Relaxed structures from a DFT study of these cases:
- S on As's site with added H near the interface of Al2O3 on As-terminated In0.5Ga0.5As(001)
- S on As's site near the interface of Al2O3 on As-terminated In0.5Ga0.5As(001)

They can include metastable forms and reference structures, such as a clean host or a free molecule. Learned potentials proposed many of the starting structures, and made any amorphous part.

A periodic cell (Al58As55Ga24H4In24O81S, charge +1), relaxed in r2SCAN:
247
Lattice="11.849 0 0 0 11.7451 0 -0.5169 -0.4714 31.2563" pbc="T T T"
As 0.924 0.728 0.229
As 4.138 4.713 0.218
As 7.949 2.069 0.252
As 8.116 7.739 0.264
As 10.647 4.836 0.416
H 5.247 5.736 0.414
As 0.67 6.502 0.513
As 3.465 9.347 0.64
As 9.6 9.699 0.648
In 11.804 2.752 1.567
In 5.791 8.721 1.559
Ga 2.647 11.463 1.608
In 5.722 2.939 1.692
Ga 8.523 0.003 1.755
Ga 2.624 5.714 1.916
Ga 9.004 5.94 1.871
In 11.69 8.612 1.895
As 4.104 1.302 3.018
As 10.085 1.385 3.119
As 7.386 4.415 3.125
As 4.185 7.194 3.192
As 7.252 10.171 3.217
As 1.417 4.11 3.305
As 1.396 10.132 3.315
As 10.134 7.287 3.526
Ga 8.692 2.829 4.583
In 5.655 11.664 4.643
Ga 2.849 2.721 4.679
In 5.713 5.719 4.699
Ga 2.809 8.638 4.683
In 11.587 11.619 4.674
In 11.72 5.642 4.778
Ga 8.65 8.754 4.773
As 1.424 1.292 6.135
As 7.325 1.356 6.088
As 4.165 4.204 6.172
As 10.025 4.229 6.167
As 1.453 7.181 6.176
As 7.284 7.231 6.17
As 4.128 10.154 6.151
As 10.038 10.181 6.213
Ga 8.669 -0.09 7.609
In 5.764 2.769 7.641
In 11.679 2.776 7.597
Ga 2.791 5.698 7.606
Ga 8.674 5.756 7.596
In 11.667 8.656 7.616
Ga 2.76 11.584 7.626
In 5.719 8.708 7.65
As 4.144 1.304 9.102
As 10.063 1.331 9.073
As 1.407 4.265 9.084
As 7.328 4.293 9.09
As 4.127 7.18 9.07
As 10.038 7.205 9.089
As 1.407 10.125 9.104
As 7.334 10.181 9.109
In 11.653 -0.138 10.546
Ga 2.779 2.794 10.528
Ga 8.723 2.827 10.498
In 11.613 5.705 10.542
Ga 2.765 8.618 10.537
In 5.748 -0.125 10.608
In 5.705 5.74 10.557
Ga 8.695 8.7 10.565
As 1.386 1.378 11.992
As 7.387 1.418 12.02
As 1.357 7.164 11.997
As 7.294 7.206 12.027
As 4.177 10.05 11.988
As 10.071 10.169 12.049
As 10.065 4.192 12.056
As 4.125 4.261 12.052
Ga 2.792 -0.161 13.295
Ga 8.679 5.708 13.397
Ga 8.761 -0.015 13.486
In 5.77 2.818 13.506
Ga 2.659 5.671 13.471
In -0.204 8.639 13.489
In -0.155 2.792 13.595
In 5.76 8.664 13.587
As 4.147 1.244 14.796
As 1.411 10.243 14.801
As 4.006 7.127 14.887
As 9.956 7.121 14.889
As 7.419 10.282 14.895
S 7.341 4.373 15.047
As 10.117 1.368 15.139
As 1.389 4.254 15.131
Ga 8.788 8.786 16.309
Ga 2.851 8.864 16.251
In 5.626 -0.211 16.379
Ga 2.778 2.533 16.391
Ga 8.716 2.939 16.503
In 11.548 5.793 16.484
In -0.095 -0.228 16.606
In 5.442 5.749 16.588
As 0.759 7.986 17.499
As 6.605 7.961 17.496
H 8.419 0.406 17.726
As 2.126 0.575 17.747
As 4.58 3.531 17.702
As 7.279 1.413 17.776
As 4.666 9.575 17.846
As 10.639 9.469 17.92
As 9.982 4.536 18.228
H 1.078 7.692 18.951
Al 3.028 3.963 19.411
O 9.619 -0.221 19.718
O 1.417 4.675 19.726
O 6.876 5.906 19.813
O 0.003 1.976 19.931
Al -0.153 3.759 19.85
Al 6.922 7.857 19.904
Al 1.581 1.067 20.04
Al 8.627 5.723 19.974
Al 7.459 1.77 20.223
O 6.953 9.634 20.162
O 4.547 0.347 20.31
O 8.777 7.497 20.39
Al 10.411 1.071 20.488
O 9.137 2.356 20.51
O 2.774 2.481 20.515
O 3.827 5.176 20.533
Al 8.355 10.682 20.497
O 6.065 2.796 20.718
Al 5.66 10.836 20.655
Al 4.476 1.947 20.799
Al 5.475 5.764 20.871
O 7.155 0.178 20.958
Al 2.137 5.852 21.021
O 5.461 7.534 21.076
O 1.153 -0.1 21.256
O 2.647 7.528 21.395
O 11.152 3.887 21.572
O 8.74 4.974 21.599
O 0.393 6.407 21.579
Al 9.86 8.253 21.651
O -0.291 8.909 21.825
O 9.145 9.882 21.861
Al 9.341 3.34 22.012
Al 4.149 8.332 22.012
O 4.757 10.044 22.026
O 10.512 0.766 22.266
O 6.234 5.144 22.397
Al 1.095 7.87 22.373
Al 0.67 10.422 22.352
O 4.371 2.679 22.503
Al 6.163 3.346 22.464
O 1.991 4.79 22.494
O 7.789 2.568 22.628
Al 0.183 5.014 22.62
Al 2.722 3.267 22.87
Al 7.923 5.914 22.923
O 9.299 7.173 22.979
O 1.954 9.414 23.015
Al 9.743 10.854 23.211
Al 11.416 1.859 23.344
O 1.246 2.448 23.339
Al 4.801 10.987 23.59
O 5.893 0.767 23.721
O 10.106 3.022 23.668
O 4.113 7.724 23.713
O 11.423 10.742 23.801
O 8.483 0.036 23.999
Al 7.48 1.491 24.003
O 3.543 0.523 24.132
O 1.24 7.317 24.074
O 7.1 7.086 24.21
O 6.107 3.164 24.306
O -0.396 5.185 24.312
O 8.309 4.864 24.384
O 6.149 10.036 24.38
Al 4.647 1.941 24.457
O 9.072 9.454 24.514
Al 8.822 7.731 24.615
Al 2.591 8.58 24.559
O 3.237 3.317 24.658
Al 5.407 7.196 24.782
Al 9.962 4.314 24.904
O 3.779 9.972 24.851
O -0.046 1.395 25.021
Al 7.736 10.464 24.968
Al 6.685 4.623 25.121
Al 1.504 2.378 25.252
O 5.13 5.492 25.277
Al 0.819 6.111 25.313
Al -0.135 -0.3 25.396
Al 3.027 -0.3 25.683
O 7.9 1.667 25.8
Al 3.621 4.635 25.843
O 2.471 5.898 25.937
O 9.581 6.968 25.948
O 1.359 10.735 25.927
Al 5.338 9.854 25.999
O 2.463 1.297 26.299
O 4.952 1.965 26.271
O 0.966 3.672 26.268
O 5.344 8.095 26.316
O 2.245 8.434 26.317
O 9.86 3.459 26.445
O 10.311 0.022 26.478
Al 9.536 1.662 26.594
O 7.132 10.257 26.602
Al 6.567 2.317 26.781
O 6.822 4.082 26.764
O 0.3 6.715 26.9
O 4.425 11.109 26.886
Al 10.587 7.546 27.247
O 11.152 9.245 27.262
Al 1.145 9.549 27.34
O 3.523 3.854 27.468
Al 2.146 6.977 27.48
Al 3.505 2.033 27.555
Al 1.102 3.652 28.003
Al 5.214 7.613 28.049
Al 10.633 10.817 27.994
O 3.842 6.517 28.241
Al 9.697 3.701 28.302
Al 7.706 10.008 28.269
O 9.388 1.923 28.365
O 6.91 2.011 28.443
Al 6.762 4.84 28.36
O 6.597 6.576 28.428
O 8.425 8.452 28.365
O 0.475 11.126 28.369
O 1.862 2.128 28.634
O 11.352 4.096 28.704
O 1.683 5.294 28.709
O 1.779 8.439 28.66
O 9.062 11.105 28.734
Al 4.76 11.21 28.655
O 8.471 4.905 28.766
O 10.35 6.749 28.839
O 4.708 9.15 28.786
O 4.465 1.331 28.911
Al 3.624 4.89 28.992
O 6.557 11.159 29.02
Al 8.449 6.851 29.103
Al 8.012 0.795 29.219
O 5.433 4.09 29.231
O 2.982 11.032 29.189
Al 1.557 0.451 29.357
Al -0.085 5.726 29.369
Al 3.063 9.269 29.588
Al 5.679 2.347 29.716
H 9.512 9.431 30.477

A periodic cell (Al58As55Ga24H4In24O81S, net moment 1 μB), relaxed in r2SCAN:
247
Lattice="11.849 0 0 0 11.7451 0 -0.5169 -0.4714 31.2563" pbc="T T T"
As 0.917 0.715 0.215
As 4.123 4.689 0.207
As 7.952 2.061 0.263
As 8.103 7.721 0.254
As 10.618 4.79 0.4
H 5.23 5.706 0.433
As 0.64 6.462 0.506
As 3.45 9.325 0.634
As 9.585 9.678 0.646
In 11.782 2.72 1.567
In 5.771 8.694 1.559
Ga 2.625 11.437 1.605
Ga 8.509 -0.024 1.75
In 5.7 2.906 1.685
Ga 2.598 5.68 1.904
Ga 8.979 5.904 1.854
In 11.667 8.573 1.891
As 4.081 1.271 3.01
As 10.067 1.349 3.113
As 7.359 4.385 3.111
As 4.16 7.157 3.177
As 7.234 10.143 3.208
As 1.395 4.078 3.298
As 1.37 10.099 3.302
As 10.106 7.247 3.513
Ga 8.663 2.792 4.565
In 5.63 11.628 4.636
Ga 2.821 2.685 4.675
In 5.682 5.681 4.691
Ga 2.782 8.601 4.668
In 11.562 11.578 4.672
In 11.69 5.603 4.772
Ga 8.623 8.713 4.766
As 1.396 1.253 6.124
As 7.299 1.323 6.07
As 9.993 4.18 6.145
As 4.099 10.112 6.131
As 4.136 4.165 6.163
As 1.426 7.146 6.155
As 7.253 7.191 6.157
As 10.011 10.138 6.202
In 5.735 2.727 7.634
In 11.639 2.729 7.588
Ga 2.753 5.66 7.595
Ga 8.64 5.7 7.577
In 11.638 8.609 7.61
In 5.683 8.665 7.639
Ga 2.732 11.539 7.613
Ga 8.639 11.616 7.596
As 4.113 1.257 9.079
As 10.031 1.283 9.065
As 1.357 4.228 9.057
As 7.294 4.249 9.081
As 4.09 7.138 9.055
As 10.01 7.137 9.054
As 1.379 10.081 9.087
As 7.299 10.143 9.078
Ga 2.732 2.751 10.491
Ga 8.685 2.776 10.498
In 11.567 5.649 10.548
Ga 2.728 8.573 10.533
Ga 8.663 8.639 10.511
In 11.624 11.555 10.545
In 5.66 5.694 10.552
In 5.72 11.577 10.595
As 1.361 1.339 11.966
As 7.351 1.361 12.009
As 4.056 4.208 12.01
As 1.318 7.116 11.988
As 7.251 7.19 11.982
As 4.144 10.011 11.971
As 10.041 10.068 11.992
As 10.016 4.144 12.058
Ga 2.767 -0.194 13.289
Ga 8.756 -0.115 13.429
Ga 8.589 5.672 13.368
In 5.707 2.784 13.465
Ga 2.612 5.614 13.467
In 11.603 8.581 13.496
In -0.202 2.711 13.593
In 5.721 8.623 13.581
As 4.126 1.201 14.798
As 1.39 10.195 14.78
S 7.173 4.404 14.897
As 9.905 7.05 14.877
As 3.958 7.091 14.872
As 7.385 10.237 14.874
As 10.085 1.221 15.058
As 1.333 4.202 15.125
Ga 2.828 8.834 16.243
Ga 8.753 8.736 16.285
In 5.64 -0.222 16.405
Ga 2.749 2.499 16.39
Ga 8.785 2.994 16.383
In 5.428 5.72 16.535
In 11.491 5.742 16.512
In -0.117 11.472 16.569
As 6.581 7.926 17.501
As 0.732 7.954 17.469
H 8.445 0.428 17.679
As 7.307 1.436 17.719
As 4.557 3.515 17.692
As 2.09 0.55 17.751
As 4.646 9.545 17.837
As 10.608 9.433 17.886
As 10.016 4.571 18.354
H 1.045 7.659 18.923
Al 3.057 3.99 19.428
O 9.653 -0.186 19.722
O 1.46 4.706 19.773
Al -0.129 3.82 19.908
O 6.935 5.932 19.857
Al 6.95 7.875 19.91
Al 1.588 1.095 20.044
O 0.026 2.024 19.959
Al 8.701 5.771 20.022
O 6.973 9.661 20.148
Al 7.478 1.789 20.157
O 4.563 0.366 20.313
O 8.788 7.553 20.43
Al 10.426 1.118 20.487
O 9.14 2.382 20.536
O 2.796 2.504 20.539
Al 8.379 10.712 20.48
O 3.87 5.194 20.555
Al 5.686 10.863 20.647
O 6.1 2.815 20.719
Al 4.507 1.971 20.788
O 7.178 0.209 20.941
Al 5.519 5.785 20.887
Al 2.175 5.874 21.048
O 5.488 7.556 21.091
O 1.171 -0.068 21.271
O 2.669 7.555 21.408
O 0.422 6.419 21.61
O 11.201 3.861 21.658
O 8.785 5.004 21.65
Al 9.871 8.3 21.678
O -0.271 8.934 21.833
O 9.162 9.934 21.869
Al 9.352 3.357 22.043
Al 4.176 8.356 22.013
O 4.784 10.07 22.027
O 10.527 0.809 22.276
O 6.262 5.164 22.423
Al 1.111 7.894 22.381
Al 0.689 10.447 22.356
O 4.408 2.692 22.506
Al 6.192 3.363 22.468
O 2.035 4.822 22.53
O 7.81 2.603 22.668
Al 0.223 5.035 22.658
Al 2.757 3.282 22.856
Al 7.95 5.943 22.948
O 9.324 7.209 23.004
O 1.97 9.44 23.024
Al 9.77 10.934 23.191
Al 11.442 1.921 23.332
O 1.283 2.476 23.345
Al 4.825 11.011 23.589
O 5.917 0.785 23.743
O 10.105 3.038 23.715
O 4.131 7.752 23.72
O 11.437 10.769 23.799
O 8.503 0.07 24.015
Al 7.498 1.522 24.026
O 3.563 0.546 24.136
O 1.255 7.348 24.089
O 7.119 7.119 24.225
O 6.12 3.184 24.323
O -0.376 5.207 24.343
O 8.324 4.9 24.419
O 6.169 10.053 24.381
Al 4.668 1.963 24.462
O 9.095 9.483 24.534
Al 8.842 7.765 24.634
Al 2.61 8.608 24.56
O 3.264 3.334 24.662
Al 5.426 7.223 24.787
Al 9.975 4.34 24.93
O 3.8 9.998 24.854
O -0.016 1.422 25.007
Al 7.756 10.488 24.965
Al 6.695 4.646 25.129
Al 1.533 2.398 25.248
O 5.143 5.521 25.286
Al 0.833 6.148 25.329
Al -0.115 -0.267 25.387
Al 3.045 -0.278 25.683
O 7.918 1.69 25.823
Al 3.635 4.656 25.843
O 2.485 5.919 25.949
O 1.375 10.756 25.922
O 9.601 6.995 25.963
Al 5.357 9.88 25.999
O 2.481 1.315 26.307
O 4.969 1.976 26.283
O 0.994 3.682 26.278
O 5.358 8.123 26.323
O 2.266 8.457 26.321
O 10.344 0.062 26.486
O 9.877 3.487 26.473
Al 9.555 1.693 26.607
O 7.148 10.285 26.602
Al 6.58 2.339 26.793
O 6.825 4.103 26.774
O 0.318 6.742 26.922
O 4.438 11.125 26.894
Al 10.6 7.577 27.261
O 11.169 9.272 27.272
Al 1.163 9.573 27.338
O 3.547 3.874 27.471
Al 2.17 7.003 27.486
Al 3.526 2.052 27.557
Al 1.121 3.667 28.009
Al 10.659 10.849 27.996
Al 5.231 7.638 28.053
Al 9.713 3.72 28.331
O 3.86 6.541 28.251
Al 7.727 10.031 28.264
O 9.406 1.942 28.383
Al 6.774 4.861 28.365
O 6.612 6.598 28.423
O 8.44 8.472 28.367
O 0.505 11.149 28.366
O 6.927 2.039 28.458
O 1.884 2.147 28.645
O -0.475 4.118 28.71
O 1.705 5.313 28.712
O 1.796 8.465 28.661
O 9.083 11.125 28.734
Al 4.779 11.229 28.661
O 8.483 4.929 28.77
O 10.363 6.772 28.847
O 4.727 9.171 28.798
O 4.483 1.35 28.915
Al 3.64 4.908 28.994
O 6.577 11.179 29.02
Al 8.459 6.869 29.101
Al 8.029 0.814 29.225
O 5.449 4.116 29.245
O 3.006 11.053 29.208
Al 1.579 0.469 29.364
Al -0.06 5.753 29.352
Al 3.08 9.288 29.595
Al 5.69 2.37 29.727
H 9.5 9.414 30.476

A periodic cell (Al58As55Ga24H4In24O81S, charge -1), relaxed in r2SCAN:
247
Lattice="11.849 0 0 0 11.7451 0 -0.5169 -0.4714 31.2563" pbc="T T T"
As 0.886 0.684 0.199
As 4.117 4.672 0.216
As 8.09 7.718 0.234
As 7.964 2.047 0.26
As 10.595 4.761 0.395
H 5.224 5.684 0.464
As 0.618 6.436 0.516
As 3.416 9.291 0.632
As 9.576 9.665 0.631
In 11.757 2.688 1.56
In 5.743 8.675 1.552
Ga 2.594 11.408 1.596
In 5.686 2.87 1.673
Ga 8.495 11.702 1.736
Ga 8.954 5.882 1.836
Ga 2.578 5.652 1.904
In 11.643 8.549 1.89
As 4.057 1.241 2.993
As 10.049 1.317 3.107
As 7.335 4.36 3.094
As 4.139 7.13 3.17
As 7.217 10.121 3.19
As 1.372 4.046 3.286
As 1.344 10.074 3.296
As 10.076 7.22 3.501
Ga 8.637 2.763 4.547
In 5.606 11.598 4.623
Ga 2.797 2.652 4.665
In 5.655 5.647 4.682
Ga 2.757 8.573 4.657
In 11.537 11.547 4.671
In 11.661 5.571 4.759
Ga 8.594 8.683 4.758
As 7.273 1.299 6.049
As 1.372 1.222 6.112
As 4.109 4.133 6.149
As 9.964 4.143 6.122
As 1.399 7.116 6.134
As 7.224 7.158 6.142
As 4.075 10.082 6.112
As 9.983 10.105 6.19
In 5.708 2.694 7.624
In 11.605 2.694 7.575
Ga 2.72 5.629 7.581
Ga 8.61 5.656 7.559
In 5.65 8.63 7.626
In 11.611 8.573 7.6
Ga 2.71 11.505 7.6
Ga 8.612 11.591 7.579
As 1.315 4.2 9.032
As 4.058 7.103 9.036
As 9.987 7.082 9.02
As 7.268 10.119 9.042
As 4.087 1.223 9.058
As 10.005 1.248 9.054
As 7.263 4.217 9.068
As 1.355 10.047 9.065
Ga 2.693 2.722 10.46
Ga 8.654 2.742 10.493
In 5.623 5.66 10.547
Ga 2.699 8.539 10.524
Ga 8.633 8.595 10.45
In 11.607 11.519 10.538
In 11.529 5.605 10.552
In 5.699 11.547 10.581
As 1.347 1.308 11.944
As 7.212 7.193 11.931
As 4.12 9.983 11.946
As 10.023 9.984 11.926
As 7.334 1.312 11.996
As 4.006 4.168 11.976
As 1.292 7.075 11.973
As 9.976 4.106 12.058
Ga 8.521 5.663 13.326
Ga 2.76 11.528 13.282
In 5.658 2.741 13.427
Ga 8.768 11.537 13.373
Ga 2.578 5.572 13.468
In 11.578 8.54 13.489
In 11.6 2.628 13.593
In 5.687 8.602 13.575
S 7.007 4.476 14.744
As 4.127 1.157 14.807
As 1.384 10.157 14.752
As 9.861 7.011 14.851
As 3.909 7.088 14.862
As 7.358 10.21 14.851
As 10.034 1.104 14.991
As 1.286 4.154 15.106
Ga 8.96 3.237 16.179
Ga 8.725 8.707 16.256
Ga 2.806 8.832 16.257
Ga 2.73 2.471 16.375
In 5.718 -0.179 16.458
In 5.404 5.727 16.494
In 11.41 5.672 16.502
In -0.149 11.436 16.497
As 0.696 7.914 17.429
As 6.573 7.912 17.52
H 8.538 0.554 17.637
As 7.397 1.561 17.631
As 2.052 0.515 17.718
As 4.548 3.524 17.654
As 10.582 9.411 17.84
As 4.652 9.556 17.832
As 10.067 4.634 18.501
H 1.001 7.622 18.886
Al 3.097 4.017 19.418
O 9.718 -0.14 19.781
O 1.522 4.749 19.814
O 0.058 2.106 19.925
O 7.012 5.96 19.907
Al 6.987 7.891 19.932
Al 1.59 1.121 20.001
Al -0.073 3.905 19.98
Al 7.474 1.835 20.073
Al 8.788 5.835 20.103
O 7.007 9.68 20.152
O 4.57 0.374 20.33
Al 10.43 1.26 20.416
O 2.824 2.507 20.465
O 9.11 2.465 20.539
O 8.8 7.622 20.523
Al 8.405 10.744 20.457
O 3.923 5.21 20.561
Al 5.71 10.882 20.629
O 6.108 2.827 20.73
Al 4.51 1.983 20.786
O 7.202 0.248 20.89
Al 5.572 5.789 20.893
Al 2.238 5.898 21.068
O 5.527 7.561 21.114
O 1.133 -0.027 21.242
O 2.699 7.589 21.414
O 0.464 6.424 21.63
O 8.84 5.029 21.721
O 11.312 3.793 21.786
Al 9.852 8.374 21.79
O -0.266 8.945 21.843
O 9.175 10.038 21.924
Al 4.217 8.37 22.015
O 4.819 10.083 22.026
Al 9.338 3.365 22.11
O 10.52 1.056 22.247
Al 0.701 10.469 22.323
O 6.281 5.154 22.437
Al 1.129 7.919 22.373
O 4.415 2.702 22.511
Al 6.207 3.348 22.486
O 2.111 4.885 22.579
O 7.822 2.583 22.716
Al 0.29 5.074 22.712
Al 2.824 3.356 22.944
Al 7.938 5.953 22.973
O 1.976 9.48 23.016
Al 9.84 11.281 22.98
O 9.302 7.238 23.079
Al -0.375 2.17 23.301
O 1.356 2.54 23.39
Al 4.86 11.019 23.59
O 4.138 7.771 23.727
O 11.397 10.86 23.702
O 5.944 0.788 23.763
O 10.084 3.167 23.806
O 8.547 0.022 24.036
O 3.59 0.559 24.147
Al 7.531 1.488 24.058
O 1.278 7.393 24.091
O 6.105 3.199 24.344
O 7.092 7.091 24.283
O 8.29 4.927 24.447
O -0.31 5.246 24.381
O 6.199 10.047 24.382
Al 4.695 1.963 24.494
Al 2.624 8.645 24.549
O 3.316 3.349 24.718
Al 5.408 7.237 24.82
Al 8.824 7.641 24.758
O 3.821 10.016 24.847
O 9.09 9.307 24.901
O -0.03 1.484 24.954
Al 9.964 4.518 25.031
Al 7.812 10.41 24.984
Al 6.673 4.663 25.144
Al -0.13 -0.215 25.307
Al 1.538 2.401 25.275
O 5.127 5.54 25.33
Al 0.865 6.212 25.343
Al 3.042 -0.276 25.676
O 7.952 1.706 25.828
Al 3.641 4.666 25.895
O 1.345 10.763 25.857
O 2.496 5.935 25.976
O 9.678 6.709 25.97
Al 5.374 9.91 26.003
O 2.485 1.307 26.322
O 4.992 1.953 26.31
O 1.023 3.668 26.325
O 5.352 8.151 26.347
O 2.28 8.479 26.312
O 10.382 0.102 26.47
O 9.884 3.543 26.52
Al 9.598 1.742 26.597
O 7.109 10.354 26.616
Al 6.605 2.34 26.797
O 6.817 4.107 26.789
O 0.346 6.765 26.948
O 4.409 11.112 26.915
Al 10.591 7.542 27.259
O 11.164 9.246 27.255
Al 1.151 9.577 27.305
O 3.566 3.866 27.507
Al 2.185 7.027 27.499
Al 3.543 2.038 27.574
Al 10.672 10.843 27.945
Al 1.133 3.654 28.048
Al 5.229 7.649 28.069
Al 7.743 10.019 28.235
O 3.864 6.545 28.271
O 8.468 8.442 28.276
O 0.523 11.13 28.338
O 9.428 1.941 28.386
Al 9.722 3.726 28.366
Al 6.775 4.866 28.377
O 6.61 6.603 28.425
O 6.948 2.028 28.461
O 1.801 8.482 28.65
O 1.898 2.13 28.669
O -0.46 4.112 28.748
O 1.718 5.306 28.741
O 9.102 11.108 28.703
Al 4.792 11.216 28.677
O 8.481 4.937 28.788
O 4.727 9.173 28.83
O 4.505 1.34 28.931
O 10.373 6.763 28.86
Al 3.644 4.91 29.02
O 6.597 11.154 29.041
Al 8.466 6.866 29.096
Al 8.053 0.798 29.213
O 3.017 11.059 29.244
O 5.466 4.114 29.273
Al 1.577 0.45 29.364
Al -0.043 5.753 29.363
Al 3.072 9.293 29.604
Al 5.715 2.362 29.73
H 9.499 9.405 30.463

A periodic cell (Al58As55Ga24H4In24O81S, net moment 1 μB), relaxed in r2SCAN:
247
Lattice="11.849 0 0 0 11.7451 0 -0.5169 -0.4714 31.2563" pbc="T T T"
As 0.893 0.695 0.21
As 4.128 4.69 0.222
As 8.101 7.731 0.244
As 7.96 2.055 0.255
As 10.618 4.796 0.408
H 5.236 5.707 0.447
As 0.641 6.466 0.52
As 3.43 9.31 0.637
As 9.585 9.683 0.637
In 11.776 2.713 1.56
In 5.761 8.697 1.551
Ga 2.612 11.429 1.598
Ga 8.505 -0.02 1.743
In 5.702 2.898 1.681
Ga 2.598 5.681 1.912
Ga 8.974 5.909 1.851
In 11.662 8.579 1.891
As 4.075 1.267 3
As 10.063 1.349 3.112
As 7.356 4.384 3.106
As 4.159 7.16 3.181
As 7.23 10.143 3.199
As 1.39 4.073 3.292
As 1.365 10.1 3.305
As 10.099 7.252 3.51
Ga 8.661 2.794 4.562
In 5.625 11.628 4.627
Ga 2.818 2.682 4.668
In 5.68 5.679 4.687
Ga 2.779 8.603 4.669
In 11.557 11.58 4.671
In 11.686 5.603 4.763
Ga 8.616 8.716 4.761
As 1.393 1.254 6.12
As 7.294 1.324 6.063
As 9.99 4.183 6.14
As 1.42 7.145 6.15
As 4.097 10.116 6.129
As 4.132 4.164 6.156
As 7.249 7.192 6.152
As 10.005 10.14 6.197
In 5.731 2.729 7.627
In 11.637 2.731 7.581
Ga 2.75 5.66 7.588
Ga 8.637 5.703 7.572
In 11.633 8.612 7.603
In 5.679 8.666 7.634
Ga 2.729 11.542 7.609
Ga 8.634 11.619 7.589
As 4.086 7.139 9.047
As 10.006 7.14 9.049
As 4.11 1.262 9.074
As 10.028 1.285 9.057
As 1.355 4.23 9.051
As 7.291 4.252 9.074
As 1.374 10.083 9.08
As 7.295 10.145 9.071
Ga 2.73 2.756 10.486
Ga 8.683 2.78 10.488
In 5.657 5.697 10.545
In 11.565 5.652 10.539
Ga 2.724 8.575 10.524
Ga 8.659 8.643 10.504
In 11.622 11.559 10.538
In 5.717 11.581 10.586
As 1.358 1.344 11.96
As 7.349 1.364 11.998
As 10.014 4.147 12.047
As 4.055 4.213 12.005
As 1.317 7.116 11.979
As 7.248 7.193 11.975
As 4.141 10.015 11.959
As 10.038 10.072 11.984
Ga 2.766 -0.19 13.278
Ga 8.751 -0.112 13.418
Ga 8.588 5.674 13.358
In 5.708 2.787 13.456
Ga 2.611 5.619 13.464
In 11.599 8.579 13.484
In -0.204 2.721 13.585
In 5.715 8.629 13.569
As 4.128 1.202 14.787
As 1.388 10.195 14.763
S 7.176 4.407 14.886
As 9.904 7.05 14.869
As 3.954 7.103 14.866
As 7.381 10.239 14.863
As 10.079 1.23 15.043
As 1.331 4.208 15.122
Ga 2.826 8.849 16.241
Ga 8.747 8.736 16.27
In 5.64 -0.219 16.397
Ga 2.753 2.5 16.379
Ga 8.79 3.006 16.377
In 5.431 5.732 16.52
In 11.495 5.754 16.51
In -0.122 11.476 16.541
As 6.588 7.928 17.508
As 0.725 7.973 17.467
H 8.45 0.431 17.683
As 2.089 0.536 17.721
As 7.311 1.441 17.712
As 4.57 3.528 17.666
As 4.651 9.549 17.834
As 10.595 9.449 17.864
As 10.033 4.606 18.374
H 1.03 7.679 18.922
Al 3.076 3.996 19.408
O 9.682 -0.161 19.762
O 1.486 4.725 19.772
O 0.036 2.067 19.901
Al -0.105 3.863 19.918
O 6.966 5.941 19.867
Al 6.965 7.878 19.923
Al 1.582 1.103 20.003
Al 7.468 1.806 20.148
Al 8.733 5.797 20.05
O 6.987 9.665 20.153
O 4.573 0.361 20.323
Al 10.424 1.211 20.425
O 9.117 2.438 20.518
O 2.807 2.49 20.458
O 3.891 5.197 20.542
O 8.792 7.582 20.481
Al 8.391 10.715 20.468
O 6.089 2.809 20.729
Al 5.7 10.865 20.657
Al 4.492 1.965 20.794
O 7.196 0.217 20.934
Al 5.539 5.776 20.879
Al 2.204 5.88 21.045
O 5.506 7.549 21.099
O 1.12 -0.049 21.235
O 2.682 7.565 21.401
O 0.441 6.412 21.606
O 11.251 3.825 21.695
O 8.806 5.01 21.668
Al 9.849 8.332 21.761
O -0.276 8.926 21.832
O 9.168 9.993 21.909
Al 4.194 8.351 22.016
O 4.799 10.065 22.03
Al 9.345 3.36 22.078
O 10.509 0.988 22.244
Al 0.694 10.446 22.322
O 6.264 5.144 22.414
Al 1.118 7.897 22.368
O 4.39 2.694 22.505
Al 6.19 3.341 22.483
O 2.073 4.853 22.544
O 7.815 2.571 22.684
Al 0.254 5.045 22.674
Al 2.791 3.336 22.938
Al 7.927 5.929 22.951
O 9.288 7.206 23.05
O 1.972 9.456 23.006
Al 9.823 11.206 23.006
Al 11.453 2.074 23.329
O 1.313 2.524 23.375
Al 4.841 11.003 23.595
O 5.925 0.78 23.74
O 4.127 7.748 23.721
O 11.398 10.828 23.713
O 10.097 3.134 23.763
O 8.527 0.01 24.023
Al 7.515 1.478 24.038
O 3.573 0.542 24.145
O 1.266 7.371 24.081
O 6.1 3.186 24.329
O 7.085 7.058 24.272
O 8.293 4.891 24.414
O -0.332 5.226 24.352
O 6.184 10.042 24.381
Al 4.678 1.949 24.486
Al 2.611 8.622 24.551
O 3.287 3.33 24.706
Al 8.816 7.635 24.729
Al 5.397 7.213 24.814
O 9.08 9.31 24.821
O 3.806 9.995 24.847
O -0.032 1.44 24.973
Al 9.962 4.473 25.002
Al 7.796 10.402 24.981
Al 6.673 4.652 25.135
Al -0.141 -0.259 25.328
Al 1.525 2.383 25.276
O 5.118 5.514 25.318
Al 0.849 6.183 25.327
Al 3.033 -0.294 25.68
O 7.935 1.688 25.813
Al 3.629 4.648 25.887
O 1.342 10.739 25.869
O 2.482 5.912 25.961
O 9.655 6.723 25.959
Al 5.365 9.887 26.004
O 2.475 1.291 26.319
O 4.977 1.951 26.299
O 0.997 3.654 26.314
O 5.346 8.127 26.338
O 2.268 8.454 26.313
O 10.355 0.07 26.468
O 9.874 3.512 26.495
Al 9.575 1.711 26.597
O 7.108 10.322 26.614
Al 6.593 2.328 26.788
O 6.819 4.095 26.778
O 0.33 6.743 26.928
O 4.409 11.102 26.907
O 11.151 9.23 27.247
Al 10.583 7.524 27.251
Al 1.142 9.552 27.312
O 3.545 3.85 27.501
Al 2.167 6.999 27.494
Al 3.527 2.024 27.573
Al 1.119 3.643 28.04
Al 10.654 10.82 27.953
Al 5.219 7.63 28.064
Al 7.729 10.004 28.243
Al 9.711 3.712 28.344
O 3.853 6.525 28.259
O 8.458 8.432 28.287
O 0.502 11.112 28.343
O 9.412 1.928 28.378
O 6.934 2.011 28.449
Al 6.768 4.851 28.371
O 6.602 6.588 28.43
O 1.883 2.117 28.661
O -0.476 4.097 28.74
O 1.702 5.295 28.733
O 1.788 8.457 28.651
O 9.086 11.096 28.709
Al 4.779 11.203 28.673
O 8.474 4.919 28.784
O 4.715 9.157 28.818
O 4.49 1.326 28.928
O 10.364 6.748 28.854
Al 3.636 4.895 29.015
O 6.583 11.142 29.039
Al 8.459 6.853 29.098
Al 8.036 0.785 29.212
O 3 11.041 29.225
O 5.453 4.096 29.258
Al 1.563 0.437 29.36
Al -0.06 5.735 29.372
Al 3.062 9.277 29.597
Al 5.705 2.347 29.721
H 9.503 9.421 30.468
